DFT results

Ru2MnTi (space group P4/mmm) by optB88-vdW+SOC → net spin moment 0.80 μB per atom
PbCo2Fe (space group Fm-3m), on the lattice of FeCo2Ge by DFT (r2SCAN) → net spin moment 1.48 μB per atom